Within DFT (LDA), wurtzite AlN with Be on 4.17% of the cation sites and Si on 4.17% of the cation sites (stress-free, one quasi-random Al44Be2Si2N48 cell) (remark: not checked against measurements) is found to have a lattice constant a of 3.072 Å and a lattice constant c of 4.920 Å.
rock salt AlN with Sc on 20.8% of the cation sites (stress-free, one quasi-random Al38Sc10N48 cell) was studied in DFT (LDA), where its lattice constant a equals 4.117 Å.
Within r2SCAN+rVV10, zinc blende GaN with As on 8.33% of the anion sites (unstrained Ga₄₈N₄₄As₄ supercell) (remark: not checked against measurements) is found to have a lattice constant a of 4.581 Å.
layered hexagonal (held flat) AlN with In on 33.3% of the cation sites (stress-free, one quasi-random Al32In16N48 cell) was studied in DFT (LDA) (remark: not checked against measurements), where its lattice constant a equals 3.407 Å and its lattice constant c equals 4.456 Å.